| formula | space group | functional | result |
|---|---|---|---|
| ZnTl2GeTe4 | I-42m | r²SCAN+rVV10 | bulk modulus 29 GPa |
| SnAl3Ba4 | Pmm2 | r2SCAN | Sn 5p orbital occupancy per atom 3.7; E_F-referenced center of mass of the occupied Sn 5p partial DOS -1.62 eV |